Computed values

Compound	Space group	Case	Method	Remark	Result	expt.
HgMo3Se6	C2/m	-	r2SCAN+rVV10	-	E_f -0.65 eV per atom	-
K5Re(CN)6	C2/m	(110) surface	r2SCAN+rVV10	-	surface energy γ 0.46 J/m²	-
TiWO5	P4/n	-	r2SCAN+U	-	bulk modulus 34 GPa	-
Ga2Al5	C2/m	-	DFT-r2SCAN	-	theoretical density 3.98 g/cm³; energy relative to competing phases 50 meV/atom; cohesive energy 3.33 eV per atom; D(E_F) 0.38 per eV per atom	-
VSbO4	Pca21	temperature: 300	Boltzmann equation in PET-MAD, on a structure that the potential relaxed and DFT didn't	-	mean LTC at room temperature (phonon Boltzmann equation, machine-learned force field) 1.21 W/(m·K); lattice thermal conductivity along the most conductive direction at room temperature from the Boltzmann transport equation with a machine-learned potential 1.37 W/(m·K); LTC in the most thermally resistive direction at room temperature from the phonon Boltzmann equation with MLIP force constants 1.13 W/(m·K); lattice thermal conductivity anisotropy ratio κ_max/κ_min at room temperature (BTE, machine-learned potential) 1.21; average isotopically pure lattice thermal conductivity at room temperature (BTE, machine-learning potential) 1.21 W/(m·K); average phonon broadening relative to mode frequency at room temperature from the BTE with a machine-learning force field 5.38 %	-
Ca2Cu9Au	Cmmm	-	DFT-r2SCAN	-	net spin moment 0.00 μB/atom	-
BeGa2GeN4	P-42m	-	DFT-HSE06	-	calculated band gap 3.81 eV	-
Ti2Be2C3	P63/mmc	(0001) face	DFT-r2SCAN	-	surface energy γ 1.86 J/m²	-
MgHfAgB3	P-3m1	-	DFT-r2SCAN	-	theoretical density 7.92 g/cm³; energy relative to competing phases 52 meV/atom; cohesive energy 5.49 eV per atom; D(E_F) 0.14 per eV per atom	-
Ni9O10	P-1	-	r2SCAN+U	-	bulk modulus 189 GPa	-
Ba3SbN	P63/mmc	-	DFT-r2SCAN	-	theoretical density 5.41 g/cm³; energy relative to competing phases 37 meV/atom; cohesive energy 3.74 eV per atom	-
TlCuZrSe3	Cmcm	temperature: 300	derived from AMSET without the carriers' screening of phonons (r2SCAN's bands fitted to HSE06's, with spin-orbit coupling), and from the phonons' Boltzmann equation (r2SCAN+rVV10)	-	peak n-type ZT at 600 K with the lattice thermal conductivity scaled from 300 K 0.77	-
Mn2TiO6	C2/m	-	derived from displacements and Berry phases for the dielectric response (r2SCAN)	-	frequency of the softest polar mode 122 cm-1	-
RbTlSe	R3m	-	r2SCAN+rVV10	-	volume 36.2 A^3/atom	-
scheelite-type bismuth arsenate	-	-	r2SCAN+rVV10	-	dn_avg/dP -1.70 10⁻³ per GPa; stress-optical constant C_max 27.6 per TPa; largest longitudinal-mode acousto-optic figure of merit 3.39 10⁻¹⁵ s³/kg; maximum n⁷p²/(ρv) for Brillouin scattering 45.2 10⁻⁹ m² s/kg	-
CdAlGe3Si3AsS	R3m	-	HSEsol	-	calculated lowest direct bandgap 1.22 eV; theoretical density 4.16 g/cm³; energy relative to competing phases 38 meV/atom	-
Lu3GeS2	C2/c	-	DFT-r2SCAN	-	E_f -1.80 eV per atom	-
La2ZnGaSiAsO2	R3m	-	DFT-r2SCAN	-	bulk modulus 87 GPa	-
hexagonal Li3P	P63/mmc	-	r2SCAN+rVV10, quasi-harmonic to first order	-	r2SCAN-calculated average linear thermal expansivity at room temperature 22.7 ppm/°C; Grüneisen γ (300 K, r²SCAN) 1.16; constant-volume thermal pressure coefficient at room temperature from the r2SCAN functional 2.69 MPa/K	-
CsCu3O2	P-3m1	temperature: 900, bands: hse06, carriers: electrons, doping: 19	perturbation theory (r2SCAN)	-	ε_∞ (AMSET input) 4.5	-
CaLuHf2N4	Imma	-	DFT-r2SCAN	-	volume 12.6 A^3/atom	-
Al4Zr3O12	P4/nbm	temperature: 300	DFT-r2SCAN	-	r2SCAN Boltzmann-transport lattice thermal conductivity κ_l along the best-conducting direction at room temperature 7.26 W/(m·K); average LTC at room temperature excluding isotope scattering, from r2SCAN Boltzmann transport calculations 7.34 W/(m·K); fractional four-phonon contribution to the inverse lifetime of heat-carrying phonons at room temperature from Boltzmann transport theory at the r2SCAN level 3.4 %; r2SCAN BTE mean free path Λ_50 at 50% thermal conductivity accumulation at room temperature 79.8 nm; κ_lat along the a axis at room temperature from the phonon Boltzmann equation in r2SCAN 7.26 W/(m·K); κ_L along b at room temperature (r2SCAN, phonon BTE) 7.26 W/(m·K)	-
CaSnO3	Pnma	(100) surface	DFT-r2SCAN	-	surface energy γ 1.49 J/m²	-
MgPo	R-3m	temperature: 900, bands: hse06, carriers: electrons, doping: 19	strained cells' levels (r2SCAN, without spin-orbit coupling)	-	electron DP constant 3.2 eV	-
FeV2O6	C2/c	-	r2SCAN+U	-	largest atomic magnetic moment 3.32 μB; μ_0M_s 0.00 T; energy advantage of parallel spin alignment over the best alternative arrangement -5 meV per magnetic atom	-
rhombohedral iron(III) fluoride	-	-	r2SCAN+U	-	theoretical density 3.66 g/cm³; energy relative to competing phases -275 meV/atom	density 3.5 g/cm³
CuGaCOCl4	P-1	-	r2SCAN+D4	-	theoretical density 2.71 g/cm³; energy relative to competing phases 72 meV/atom	-
Pb4La4Ti7O24	I4/mmm	-	r2SCANh	-	calculated band gap 2.67 eV	-
TbGa3	P63/mmc	-	DFT-r2SCAN	-	smallest principal value of the phonon-limited resistivity tensor at room temperature 12.12 μΩ-cm; electrical resistivity anisotropy ratio (max/min) 2.68; phonon contribution to the resistivity at 77 K (Ziman formula, r2SCAN meta-GGA) 3.65 μΩ-cm; r2SCAN relative temperature coefficient of the electron-phonon resistivity, d(ln ρ)/dT, at room temperature 0.354 % per K; Drude momentum relaxation time at room temperature calculated with r²SCAN 11.2 fs; intraband plasma energy at the r2SCAN level 4.57 eV	-
Ti8C4Bi	C2/m	-	DFT-r2SCAN	-	modulus of elasticity in shear 78 GPa; modulus of elasticity in tension 200 GPa	-
LaSc2Te4	Cmcm	(023) face	r2SCAN+rVV10	-	E_vac − E_F 4.06 eV	-
sodium metavanadate	Amm2	-	r2SCAN+U	without LO-TO splitting	highest Γ-point phonon frequency 848 cm-1	-